With HSE06, we obtain for Cl1 O4 P1 U1 (space group #63) a computed least direct gap of 3.12 eV.
With r2SCAN, we obtain for K2CN2 (space group C2/m) a computed least direct gap of 3.87 eV.
Calculations on FeTe (space group Cmme) with HSE06 yield a computed least direct gap of 1.12 eV and a computed band gap with spin-orbit coupling of 1.11 eV.
Calculations on rubidium potassium gold antimonide (RbKAuSb) (space group #40) with r2SCAN+rVV10 yield a computed least direct gap of 1.35 eV and a computed band gap with spin-orbit coupling of 1.22 eV.